Computed values

When orthorhombic BiMg2InN4 (space group Pmn21) (temperature: 300, grain: 20, mass of: Bi, mass: 121.8) is calculated with Boltzmann equation in the hybrid HSE06, with Bi's mass set to 121.8, the share of the lattice thermal conductivity that is tunnelling between modes at 300 K by the Boltzmann equation in HSE06, with one element's mass changed is 0.28 %, the share of the heat-carrying phonons' scattering that is by four-phonon collisions at 300 K by the Boltzmann equation in HSE06, with one element's mass changed is 4.2 %, the free path beyond which half of the heat is carried at 300 K by the Boltzmann equation in HSE06, with one element's mass changed is 271.9 nm, the lattice thermal conductivity along a at 300 K by the Boltzmann equation in HSE06, with one element's mass changed is 68.04 W/(m K), the lattice thermal conductivity along b at 300 K by the Boltzmann equation in HSE06, with one element's mass changed is 37.73 W/(m K) and the lattice thermal conductivity along c at 300 K by the Boltzmann equation in HSE06, with one element's mass changed is 45.70 W/(m K).
We ran Boltzmann equation in the hybrid HSE06, with Mg's mass set to 118.7 on ilmenite MgSnO3 (temperature: 300, grain: 20, mass of: Mg, mass: 118.7) and found that its share of the lattice thermal conductivity that is tunnelling between modes at 300 K by the Boltzmann equation in HSE06, with one element's mass changed is 2.31 %, its share of the heat-carrying phonons' scattering that is by four-phonon collisions at 300 K by the Boltzmann equation in HSE06, with one element's mass changed is 5.9 %, its free path beyond which half of the heat is carried at 300 K by the Boltzmann equation in HSE06, with one element's mass changed is 77.0 nm, its lattice thermal conductivity along a at 300 K by the Boltzmann equation in HSE06, with one element's mass changed is 10.71 W/(m K), its lattice thermal conductivity along b at 300 K by the Boltzmann equation in HSE06, with one element's mass changed is 10.71 W/(m K) and its lattice thermal conductivity along c at 300 K by the Boltzmann equation in HSE06, with one element's mass changed is 9.82 W/(m K).
When monoclinic CaSc2Te4 (space group P2/m) (temperature: 300, mass of: Ca, mass: 207.0) is calculated with Boltzmann equation in the hybrid HSE06, with Ca's mass set to 207, the share of the lattice thermal conductivity that is tunnelling between modes at 300 K by the Boltzmann equation in HSE06, with one element's mass changed is 3.76 %, the share of the heat-carrying phonons' scattering that is by four-phonon collisions at 300 K by the Boltzmann equation in HSE06, with one element's mass changed is 6.7 %, the free path beyond which half of the heat is carried at 300 K by the Boltzmann equation in HSE06, with one element's mass changed is 22.9 nm, the lattice thermal conductivity along a at 300 K by the Boltzmann equation in HSE06, with one element's mass changed is 2.41 W/(m K), the lattice thermal conductivity along b at 300 K by the Boltzmann equation in HSE06, with one element's mass changed is 2.81 W/(m K) and the lattice thermal conductivity along c at 300 K by the Boltzmann equation in HSE06, with one element's mass changed is 1.63 W/(m K).
When monoclinic Mo2SiO8 (space group P2/c) (temperature: 300, mass of: Si, mass: 72.6) is calculated with Boltzmann equation in the hybrid HSE06, with Si's mass set to 72.6, the share of the lattice thermal conductivity that is tunnelling between modes at 300 K by the Boltzmann equation in HSE06, with one element's mass changed is 7.01 %, the share of the heat-carrying phonons' scattering that is by four-phonon collisions at 300 K by the Boltzmann equation in HSE06, with one element's mass changed is 3.0 %, the free path beyond which half of the heat is carried at 300 K by the Boltzmann equation in HSE06, with one element's mass changed is 51.1 nm, the lattice thermal conductivity along a at 300 K by the Boltzmann equation in HSE06, with one element's mass changed is 7.52 W/(m K), the lattice thermal conductivity along b at 300 K by the Boltzmann equation in HSE06, with one element's mass changed is 6.48 W/(m K) and the lattice thermal conductivity along c at 300 K by the Boltzmann equation in HSE06, with one element's mass changed is 9.69 W/(m K).
We ran Boltzmann equation in the hybrid HSE06, with N's mass set to 100 on orthorhombic Zn2TaN3 (space group Cmc21) (temperature: 300, grain: 50, mass of: N, mass: 100.0) and found that its share of the lattice thermal conductivity that is tunnelling between modes at 300 K by the Boltzmann equation in HSE06, with one element's mass changed is 1.00 %, its share of the heat-carrying phonons' scattering that is by four-phonon collisions at 300 K by the Boltzmann equation in HSE06, with one element's mass changed is 7.3 %, its free path beyond which half of the heat is carried at 300 K by the Boltzmann equation in HSE06, with one element's mass changed is 56.9 nm, its lattice thermal conductivity along a at 300 K by the Boltzmann equation in HSE06, with one element's mass changed is 13.52 W/(m K), its lattice thermal conductivity along b at 300 K by the Boltzmann equation in HSE06, with one element's mass changed is 14.32 W/(m K) and its lattice thermal conductivity along c at 300 K by the Boltzmann equation in HSE06, with one element's mass changed is 18.81 W/(m K).
When monoclinic Be2Si2AsP3 (space group C2) (temperature: 300, mass of: As, mass: 31.0) is calculated with Boltzmann equation in the hybrid HSE06, with As's mass set to 31, the share of the lattice thermal conductivity that is tunnelling between modes at 300 K by the Boltzmann equation in HSE06, with one element's mass changed is 0.00 %, the share of the heat-carrying phonons' scattering that is by four-phonon collisions at 300 K by the Boltzmann equation in HSE06, with one element's mass changed is 5.0 %, the free path beyond which half of the heat is carried at 300 K by the Boltzmann equation in HSE06, with one element's mass changed is 579.6 nm, the lattice thermal conductivity along a at 300 K by the Boltzmann equation in HSE06, with one element's mass changed is 127.51 W/(m K), the lattice thermal conductivity along b at 300 K by the Boltzmann equation in HSE06, with one element's mass changed is 117.70 W/(m K) and the lattice thermal conductivity along c at 300 K by the Boltzmann equation in HSE06, with one element's mass changed is 121.75 W/(m K).
When tetragonal CuHg2BS4 (space group I-4) (temperature: 300, mass of: B, mass: 114.8) is calculated with Boltzmann equation in the hybrid HSE06, with B's mass set to 114.8, the share of the lattice thermal conductivity that is tunnelling between modes at 300 K by the Boltzmann equation in HSE06, with one element's mass changed is 9.96 %, the share of the heat-carrying phonons' scattering that is by four-phonon collisions at 300 K by the Boltzmann equation in HSE06, with one element's mass changed is 25.4 %, the free path beyond which half of the heat is carried at 300 K by the Boltzmann equation in HSE06, with one element's mass changed is 44.9 nm, the lattice thermal conductivity along a at 300 K by the Boltzmann equation in HSE06, with one element's mass changed is 1.27 W/(m K), the lattice thermal conductivity along b at 300 K by the Boltzmann equation in HSE06, with one element's mass changed is 1.27 W/(m K) and the lattice thermal conductivity along c at 300 K by the Boltzmann equation in HSE06, with one element's mass changed is 1.02 W/(m K).
When rhombohedral LiTaTeO6 (space group R3) (temperature: 300, mass of: Li, mass: 23.0) is calculated with Boltzmann equation in the hybrid HSE06, with Li's mass set to 23, the share of the lattice thermal conductivity that is tunnelling between modes at 300 K by the Boltzmann equation in HSE06, with one element's mass changed is 4.99 %, the share of the heat-carrying phonons' scattering that is by four-phonon collisions at 300 K by the Boltzmann equation in HSE06, with one element's mass changed is 11.4 %, the free path beyond which half of the heat is carried at 300 K by the Boltzmann equation in HSE06, with one element's mass changed is 42.9 nm, the lattice thermal conductivity along a at 300 K by the Boltzmann equation in HSE06, with one element's mass changed is 6.39 W/(m K), the lattice thermal conductivity along b at 300 K by the Boltzmann equation in HSE06, with one element's mass changed is 6.39 W/(m K) and the lattice thermal conductivity along c at 300 K by the Boltzmann equation in HSE06, with one element's mass changed is 10.25 W/(m K).
When orthorhombic HgCd2S3 (space group Imm2) (temperature: 300, mass of: Hg, mass: 112.4) is calculated with Boltzmann equation in the hybrid HSE06, with Hg's mass set to 112.4, the share of the lattice thermal conductivity that is tunnelling between modes at 300 K by the Boltzmann equation in HSE06, with one element's mass changed is 2.52 %, the share of the heat-carrying phonons' scattering that is by four-phonon collisions at 300 K by the Boltzmann equation in HSE06, with one element's mass changed is 38.3 %, the free path beyond which half of the heat is carried at 300 K by the Boltzmann equation in HSE06, with one element's mass changed is 75.0 nm, the lattice thermal conductivity along a at 300 K by the Boltzmann equation in HSE06, with one element's mass changed is 4.95 W/(m K), the lattice thermal conductivity along b at 300 K by the Boltzmann equation in HSE06, with one element's mass changed is 4.68 W/(m K) and the lattice thermal conductivity along c at 300 K by the Boltzmann equation in HSE06, with one element's mass changed is 4.98 W/(m K).
We ran Boltzmann equation in the hybrid HSE06, with Sc's mass set to 114.8 on rhombohedral Sc2(CN2)3 (space group R-3c) (temperature: 300, grain: 20, mass of: Sc, mass: 114.8) and found that its share of the lattice thermal conductivity that is tunnelling between modes at 300 K by the Boltzmann equation in HSE06, with one element's mass changed is 7.77 %, its share of the heat-carrying phonons' scattering that is by four-phonon collisions at 300 K by the Boltzmann equation in HSE06, with one element's mass changed is 34.3 %, its free path beyond which half of the heat is carried at 300 K by the Boltzmann equation in HSE06, with one element's mass changed is 23.9 nm, its lattice thermal conductivity along a at 300 K by the Boltzmann equation in HSE06, with one element's mass changed is 4.13 W/(m K), its lattice thermal conductivity along b at 300 K by the Boltzmann equation in HSE06, with one element's mass changed is 4.13 W/(m K) and its lattice thermal conductivity along c at 300 K by the Boltzmann equation in HSE06, with one element's mass changed is 6.63 W/(m K).
When tetragonal Ag2CdGeTe4 (space group I-4) (temperature: 300, mass of: Cd, mass: 200.6) is calculated with Boltzmann equation in the hybrid HSE06, with Cd's mass set to 200.6, the share of the lattice thermal conductivity that is tunnelling between modes at 300 K by the Boltzmann equation in HSE06, with one element's mass changed is 6.00 %, the share of the heat-carrying phonons' scattering that is by four-phonon collisions at 300 K by the Boltzmann equation in HSE06, with one element's mass changed is 24.0 %, the free path beyond which half of the heat is carried at 300 K by the Boltzmann equation in HSE06, with one element's mass changed is 89.3 nm, the lattice thermal conductivity along a at 300 K by the Boltzmann equation in HSE06, with one element's mass changed is 1.25 W/(m K), the lattice thermal conductivity along b at 300 K by the Boltzmann equation in HSE06, with one element's mass changed is 1.25 W/(m K) and the lattice thermal conductivity along c at 300 K by the Boltzmann equation in HSE06, with one element's mass changed is 1.29 W/(m K).
We ran Boltzmann equation in the hybrid HSE06, with Mg's mass set to 65.4 on trigonal MgZnSeS (space group P3m1) (temperature: 300, mass of: Mg, mass: 65.4) and found that its share of the lattice thermal conductivity that is tunnelling between modes at 300 K by the Boltzmann equation in HSE06, with one element's mass changed is 0.00 %, its share of the heat-carrying phonons' scattering that is by four-phonon collisions at 300 K by the Boltzmann equation in HSE06, with one element's mass changed is 14.0 %, its free path beyond which half of the heat is carried at 300 K by the Boltzmann equation in HSE06, with one element's mass changed is 142.2 nm, its lattice thermal conductivity along a at 300 K by the Boltzmann equation in HSE06, with one element's mass changed is 17.16 W/(m K), its lattice thermal conductivity along b at 300 K by the Boltzmann equation in HSE06, with one element's mass changed is 17.16 W/(m K) and its lattice thermal conductivity along c at 300 K by the Boltzmann equation in HSE06, with one element's mass changed is 13.05 W/(m K).
When LiNbO3-type ZnSnO3 (space group R3c) (temperature: 300, mass of: O, mass: 4.0) is calculated with Boltzmann equation in the hybrid HSE06, with O's mass set to 4, the share of the lattice thermal conductivity that is tunnelling between modes at 300 K by the Boltzmann equation in HSE06, with one element's mass changed is 2.43 %, the share of the heat-carrying phonons' scattering that is by four-phonon collisions at 300 K by the Boltzmann equation in HSE06, with one element's mass changed is 13.8 %, the free path beyond which half of the heat is carried at 300 K by the Boltzmann equation in HSE06, with one element's mass changed is 65.6 nm, the lattice thermal conductivity along a at 300 K by the Boltzmann equation in HSE06, with one element's mass changed is 12.81 W/(m K), the lattice thermal conductivity along b at 300 K by the Boltzmann equation in HSE06, with one element's mass changed is 12.81 W/(m K) and the lattice thermal conductivity along c at 300 K by the Boltzmann equation in HSE06, with one element's mass changed is 14.24 W/(m K).
We ran Boltzmann equation in the hybrid HSE06, with Sb's mass set to 45 on LiLa2SbO6 (space group P21/c) (temperature: 300, mass of: Sb, mass: 45.0) and found that its share of the lattice thermal conductivity that is tunnelling between modes at 300 K by the Boltzmann equation in HSE06, with one element's mass changed is 19.56 %, its share of the heat-carrying phonons' scattering that is by four-phonon collisions at 300 K by the Boltzmann equation in HSE06, with one element's mass changed is 10.4 %, its free path beyond which half of the heat is carried at 300 K by the Boltzmann equation in HSE06, with one element's mass changed is 20.6 nm, its lattice thermal conductivity along a at 300 K by the Boltzmann equation in HSE06, with one element's mass changed is 2.35 W/(m K), its lattice thermal conductivity along b at 300 K by the Boltzmann equation in HSE06, with one element's mass changed is 1.78 W/(m K) and its lattice thermal conductivity along c at 300 K by the Boltzmann equation in HSE06, with one element's mass changed is 2.35 W/(m K).
We ran Boltzmann equation in the hybrid HSE06, with Li's mass set to 23 on tetragonal LiMgBN2 (space group I-4m2) (temperature: 300, mass of: Li, mass: 23.0) and found that its share of the lattice thermal conductivity that is tunnelling between modes at 300 K by the Boltzmann equation in HSE06, with one element's mass changed is 0.79 %, its share of the heat-carrying phonons' scattering that is by four-phonon collisions at 300 K by the Boltzmann equation in HSE06, with one element's mass changed is 12.1 %, its free path beyond which half of the heat is carried at 300 K by the Boltzmann equation in HSE06, with one element's mass changed is 68.6 nm, its lattice thermal conductivity along a at 300 K by the Boltzmann equation in HSE06, with one element's mass changed is 26.55 W/(m K), its lattice thermal conductivity along b at 300 K by the Boltzmann equation in HSE06, with one element's mass changed is 26.55 W/(m K) and its lattice thermal conductivity along c at 300 K by the Boltzmann equation in HSE06, with one element's mass changed is 19.26 W/(m K).
We ran Boltzmann equation in the hybrid HSE06, with K's mass set to 156.4 on K4Hf5O12 (space group P-3m1) (temperature: 300, mass of: K, mass: 156.4) and found that its share of the lattice thermal conductivity that is tunnelling between modes at 300 K by the Boltzmann equation in HSE06, with one element's mass changed is 13.50 %, its share of the heat-carrying phonons' scattering that is by four-phonon collisions at 300 K by the Boltzmann equation in HSE06, with one element's mass changed is 9.9 %, its free path beyond which half of the heat is carried at 300 K by the Boltzmann equation in HSE06, with one element's mass changed is 29.8 nm, its lattice thermal conductivity along a at 300 K by the Boltzmann equation in HSE06, with one element's mass changed is 3.97 W/(m K), its lattice thermal conductivity along b at 300 K by the Boltzmann equation in HSE06, with one element's mass changed is 3.97 W/(m K) and its lattice thermal conductivity along c at 300 K by the Boltzmann equation in HSE06, with one element's mass changed is 2.73 W/(m K).